r2SCAN predicts that P substituting for O (next to 3 V) in CaV2O5 in P21/m (1 in 20) (remark: doubtful) has a computed largest spacing between adjacent energy levels near the Fermi level of 0.486 eV.
WC gives a slab model of the (010) surface of MgCdHgS3 (approximately 8 Å in thickness, {100}-oriented in the parent tetragonal frame, selenium in place of the outermost sulfur) an ionization energy of 5.50 eV.
r2SCAN gives Sn substituting for In in CsPbInCl6 in P312 (25% Sn) a net spin magnetisation per cell of 1 Bohr magnetons and a largest atomic spin magnetic moment of 0.307 Bohr magnetons.
LDA gives a (100) slab of PuRu2Si2 in No. 139 (4.1 Å thick film) a work function Φ of 4.68 eV.
r²SCAN+D3(BJ) gives a neutral vacant bismuth site in BiSBr in No. 11 (24-atom supercell, elemental reference states) a defect formation energy of 3.32 eV.
PBEsol predicts that corundum-type Ga2O3 has a computed Eg^dir of 2.926 eV. As measured, Ga2O3 (R-3c) has a smallest direct gap of 5.3 eV (α (corundum)).
PBEsol gives a (11-20) slab of CsCrVCl6 in No. 149 (12.4 Å thick film) a largest atomic spin magnetic moment of 3.111 Bohr magnetons.
PET-OMat-S (machine-learned potential) predicts that NbAu4 in No. 87 (remark: without LO-TO splitting) has an ω_max(Γ) of 150 cm-1.
PET-MAD-S 1.6+D3(BJ) (machine-learned potential) predicts that indium-site titanium in Y2ScInN4 in No. 160 (1 out of 4) has a substitution energy E_sub of -3.28 eV.
r2SCAN gives MgRu2Al3 in P4/mmm a mean density of states in a window of roughly ±0.2 eV centred on EF of 0.200 states/eV per atom.
PBEsol gives sulfur-site arsenic (site 2 of 3) in Ba2Sn3S8 in No. 12 (1 out of 16) a net spin magnetisation per cell of 1 Bohr magnetons and a largest atomic spin magnetic moment of 0.472 Bohr magnetons.
r2SCAN predicts that LaY5As3P3 in No. 8 has a mass per unit volume of 5.061 g/cc, a mean nearest-neighbour (NN) spacing of 2.863 Å, a cell parameter a of 7.129 Å, a b lattice parameter of 12.35 Å, a c of 7.126 Å and an angle β between the conventional lattice vectors a and c of 109.5 °.
HSE06 predicts that a (10-10) slab of Na3Sr3Sb2Bi in No. 189 (7.1 Å thick film) has a specific surface energy of 0.64 J/m2.
r²SCAN+rVV10 gives indium-site lead (12-fold site) in LaFeIn5 in No. 123 (1 out of 20) (remark: not the ground state) a substitution energy E_sub of 0.10 eV.
r2SCAN predicts that a neutral vacant oxygen site (site 2 of 5) in TaTi5O12 in No. 12 (simulation box of 36 atoms) has an average outward breathing displacement of the defect's nearest neighbours of 0.304 Å and a largest atomic shift in the host crystal of 0.317 Å.
HISS gives the (101) surface of MgPd5Ag4 in P4/mmm (9.3 Å film) a computed bandgap energy of 0.00 eV.
HSE06 predicts that a neutral Zr vacancy (site 1 of 4) in Zr4VCN4 in P1 (30-atom cell, from the pure elements) (remark: doubtful: it includes the strain energy of another functional's geometry) has a defect formation energy of 3.29 eV.
PBEsol predicts that chlorine-site selenium in Cs2NaFeCl6 in No. 139 (1 out of 18) has a net spin magnetisation per cell of 14 Bohr magnetons and a largest atomic spin magnetic moment of 3.894 Bohr magnetons.
HISS+SOC predicts that the (110) surface of Zr2Pd2AlSb in I-42d (11.0 Å film) has a conduction band minimum below the vacuum level of 3.84 eV.
PBEsol+SOC gives the (110) surface of Rh2NiSn in Fm-3m (4.3 Å film) a mean density of states in a window of roughly ±0.2 eV centred on EF of 1.368 states/eV per atom, a largest atomic spin magnetic moment of 0.785 Bohr magnetons and a largest absolute orbital contribution to an atom's magnetic moment of 0.076 Bohr magnetons.
r2SCAN gives a neutral vacant sulfur site (next to 4 Mo) in Chevrel-phase YMo6S8 (30-atom supercell, elemental reference states) a defect formation energy of 3.67 eV.
PET-OMat-S (machine-learned potential) gives Hf2TiNi in No. 123 a bulk modulus of 121 GPa.
HSE06 gives sodium-site cadmium in NaGaCl4 in No. 19 (1 out of 4) (remark: doubtful: the run may have ended in a false, metastable or unconverged electronic or spin state) a computed largest spacing between adjacent energy levels near the Fermi level of 3.599 eV, a computed E_gap (HOMO-LUMO) of 0.000 eV, a net spin magnetisation per cell of 0.333 Bohr magnetons and a largest atomic spin magnetic moment of 0.161 Bohr magnetons.
r²SCAN+D3(BJ) gives an isolated sheet of Hf3VSe6Te2 in No. 6 (2L) a geometric thickness (center to center of the outermost atoms) of 10.16 Å and a mean layer spacing of 6.432 Å.
HSE06 gives a (010) slab of Ba3Cu2O5 in No. 71 (4.0 Å thick film) an ionization energy of 3.37 eV.
PET-OMat-S (machine-learned potential) predicts that Ru2Co3Ni2 in No. 160 has a single-crystal elastic constant C44 of 97.76 GPa, a VRH Poisson's ratio of 0.265, a longitudinal wave speed cL in a polycrystal of 5.882 km s⁻¹, a transverse sound velocity vt of the polycrystalline aggregate of 3.326 km s⁻¹ and a Debye temperature derived from elastic moduli of 482.4 K.
PBEsol gives neutral zirconium on the cobalt site in Zr3Co2Au in No. 123 (24-atom supercell, elemental reference states) a defect formation energy of 1.69 eV.
r2SCAN predicts that B2CS in No. 122 has a cell parameter a of 4.149 Å and a c of 8.201 Å.
WC predicts that a (11-20) slab of Ga2Al2BAs5 in No. 160 (7.8 Å thick film) has a conduction band minimum below the vacuum level of 4.08 eV.
HSE06 gives K2AgAuC4 in No. 47 (remark: doubtful) a directional harmonic mean hole mass ⟨1/mh*⟩⁻¹ of 0.757 m_0.
HSE06 predicts that a slab model of the (100) surface of K2CaBr4 (ca. 12 Å thick, in the ordered crystal's own setting, outermost Br sites occupied by Cl) has a computed Eg^dir of 5.334 eV.
revTPSS gives neutral platinum on the palladium site in PtPdSi in No. 129 (24-atom supercell, elemental reference states) (remark: doubtful: it includes the strain energy of another functional's geometry) a defect formation energy of 0.18 eV.